At the r2SCAN with HSE06 band edges level, the interface between crystalline Pt₃Ir and ZrO₂, with 7 O/nm² at the interface (remark: a learned potential made the glass; doubtful) shows a p-type SBH of 1.496 eV.